Calculated properties

[r2SCAN] Na2Cu3Ge4O12 [P-1], Sb substituting for Ge (5-fold site), 1 in 8 (remark: not the ground state; doubtful): total spin moment per cell = 5 Bohr magnetons
[r2SCAN+D3(BJ)-ATM] Rb2OsO2F4 [C2/m], nitrogen-on-oxygen substitution (NO), 1 in every 8 substituted: total spin moment per cell = 1 Bohr magnetons, maximum local spin moment = 0.531 Bohr magnetons
[r2SCAN] Mg3CdZn3O7 [Cm], neutral vacant zinc site (VZn) (site 1 of 3), supercell size: 28 atoms: total spin moment per cell = 2 Bohr magnetons, maximum local spin moment = 0.454 Bohr magnetons
[PBEsol] Y3AlO [R-3m], iron-on-aluminum substitution (FeAl), 1 in every 7 substituted (remark: doubtful): total spin moment per cell = 1.534 Bohr magnetons
[PBEsol] Co5NiCu2 [Pmm2], ruthenium-on-cobalt substitution (RuCo) (next to 8 Co and 4 Cu), 1 in every 20 substituted (remark: doubtful): total spin moment per cell = 33.48 Bohr magnetons
[TASK] MgFeAlO4 [Imma], neutral vacant magnesium site (VMg), supercell size: 28 atoms: total spin moment per cell = 0.000 Bohr magnetons, maximum local spin moment = 4.144 Bohr magnetons
[r2SCAN] Bi2Sb2Se3Te3, neutral antimony-on-tellurium antisite (SbTe) (6-fold site) in a sheet, supercell size: 20 atoms: total spin moment per cell = 1 Bohr magnetons, maximum local spin moment = 0.231 Bohr magnetons
[PBEsol] Mg3ZnSn2O8 [Imm2], neutral vacant tin site (VSn), supercell size: 28 atoms: total spin moment per cell = 4 Bohr magnetons, maximum local spin moment = 0.701 Bohr magnetons